binary-encounter-Bethe (BEB) theory on Hartree-Fock orbitals with an ωB97M-V threshold run on gaseous Ta(SiH3)Cl4, name: tetrachloro(silyl)tantalum (remark: not checked against measurements; Hartree-Fock's electronic state may differ from DFT's) finished: electron-impact total ionization cross section (TICS) at 70 eV = 19.7 Å², electron-impact total ionization cross section (TICS) at 100 eV = 18.9 Å², electron-impact total ionization cross section (TICS) at 200 eV = 14.7 Å², electron-impact total ionization cross section (TICS) at 500 eV = 8.43 Å², electron-impact total ionization cross section (TICS) at 1000 eV = 5.06 Å²
ωB97M-V//r2SCAN+rVV10 run on amorphous HfO2 with 6.7 OH/nm², reaction [C2H5S]* + Hf(NMe2)4 → NMe2* + [C2H5S]Hf(NMe2)3 (Hf(NMe2)4 = tetrakis(dimethylamido)hafnium) at a full inhibitor layer of ethanethiol (bound by EtSH + OH* → C2H5S* + H2O; 3.3 per nm²), less one molecule per cell,, simulation cell cross-section 1.19 nm² (remark: not checked against measurements; one patch of a glass that a learned potential made; the separated products may be too high) finished: ΔE, separated reactants → separated products = 0.30 eV
DD-PBE0 on r2SCAN geometries run on additional lithium atom in the amorphous In2O3 matrix, charge state +1, averaged over cells (remark: not checked against measurements; a learned potential made the glass) finished: energy barrier to migrate 10 Å from the most stable site = 1.40 eV
rev-vdW-DF2 run on CH3CCHCCH2(ads) on CoAl(110) with Al/Co termination finished: minimum adsorbate–surface C–Co distance = 1.92 Å, minimum adsorbate–surface C–Al distance = 2.17 Å, longest C-C bond length in the adsorbate = 1.52 Å
PBE0-D3(BJ) run on gaseous ReBr4 (remark: a ground state's spin is unsure) finished: dipole moment = 0.00 D, HOMO energy, E_HOMO = -6.70 eV, calculated ΔE_HOMO-LUMO = 2.89 eV, ZPE = 8.3 kJ/mol, standard-state entropy at 298 K = 425 J/(mol K), calculated harmonic wavenumber of the strongest IR absorption band = 263 cm^-1
rev-vdW-DF2//r2SCAN+rVV10 run on half-OH, half-H terminated Si(100)-(2×1) surface (one of each per dimer, every OH on the same side of the row) with F in place of 2.5 OH per nm², reaction OH(surface) + HF(g) → F(surface) + H2O(g), 1.18 nm^2 surface supercell (remark: r2SCAN+rVV10 missed its lab check on metals) finished: ΔEr averaged over coverage from 0 to this value = -0.33 eV, mean reaction energy between 1.7 nm⁻² and this coverage = -0.32 eV
harmonic transition-state theory on RPBE//rev-vdW-DF2 run on the reaction CH3C(CH3)N* → CH3C(CH2)N* + H* on Si-terminated CoSi2(111) finished: log10 k_fwd (s⁻¹) at 200 °C = -4.1, log10 k_fwd (s⁻¹) at 300 °C = -1.3, log10 k_fwd (s⁻¹) at 400 °C = 0.7, log10 kb (s⁻¹ per site, unit coverages) at 300 °C = 1.0
RPBE on r2SCAN+rVV10 geometries run on short-circuited capacitor of tetragonal P4mm PbTiO3(001) with Co-terminated CoAl(001) electrodes, abrupt interfaces, CsCl-type CoAl strained to match a single-domain, PbO-terminated film of 17 cation planes (remark: the same calculation in HSE06 missed its lab check; sensitive to spin; carriers spilled into the film in r2SCAN+rVV10, so barriers and fields reflect a pinned band edge, not the interface) finished: electron barrier Φe at the interface with negative bound polarization charge = 0.57 eV, n-type Schottky barrier with polarisation pointing towards the interface = -0.18 eV, p-type SBH (polarization away from the interface) = 1.19 eV, hole injection barrier at the electrode to which the polarization points = 1.94 eV
r2SCAN+rVV10 run on Pca2₁ ZrO2 with 12.5% La on cation sites and compensating vacancies on 3.12% of O sites, dopants filling adjacent cation planes perpendicular to the b axis in turn, zero external stress, Zr28La4O62 periodic cell, one domain, index 1 for the long axis and 3 for the polar axis, pointing along P relative to fluorite (remark: linear only in small strains) finished: clamped-ion elastic modulus C33 = 399 GPa
r2SCAN-D4//PBE0-D3(BJ) run on gas-phase reaction BiBr3 + NH3 → BiBr2(NH2) + HBr (remark: not checked against measurements) finished: reaction enthalpy ΔHr at T = 298 K = 103.0 kJ/mol
r2SCAN ΔSCF run on amorphous oxide with a metal composition of In:Ga:Zn = 1:3:2, O atom (neighbours Ga at 1.86 Å (which has 4 O), Ga at 1.88 Å (4 O), Zn at 1.95 Å (4 O); 2.39 Å from the defect) at an O vacancy (charge 0; the missing O was bonded to 2 In, 1 Ga and 1 Zn; nearest metals In at 1.8 Å, In at 1.9 Å, Ga at 2.2 Å, Zn at 2.5 Å and Ga at 3.6 Å) (remark: not checked against measurements; a learned potential made the glass) finished: XPS chemical shift ΔEb of the O 1s level relative to its mean in the defect-free film = 0.35 eV
hybrid DFT (HSE06) run on a vacancy of Cl in free-standing monolayer ZrNCl (β) finished: ground-state charge for electron chemical potential at midgap = 1 e, most positive stable charge state = 1 e, most negative stable charge state = 0.00 e